1. Ti vacancy in a stack of amorphous HfO2 between TiN(001) electrodes, depth in electrode 4.2 Å (from interface 1), coordination 6 N, sheet density 8.6×10¹³ cm⁻²: LAK (remark: one site in one model; only its sign was checked against measurements) ΔSBH for electrons (positive = increase in effective work function) -0.01 eV